DFT (r2SCAN) run on Ir1 Rh3 Sn2 Ti2 [C222] finished: mean nearest-neighbour (NN) distance of iridium for a coordination number of 12 = 2.809 Å
DFT (PBEsol) run on Co1 Ir3 Pt8 [C2/m] finished: mean nearest-neighbour (NN) distance of iridium for a coordination number of 12 = 2.737 Å, mean nearest-neighbour (NN) distance of cobalt for a coordination number of 12 = 2.718 Å
DFT (PBEsol) run on Co3IrPt8 [C2/m] finished: mean nearest-neighbour (NN) distance of iridium for a coordination number of 12 = 2.714 Å, mean nearest-neighbour (NN) distance of cobalt for a coordination number of 12 = 2.695 Å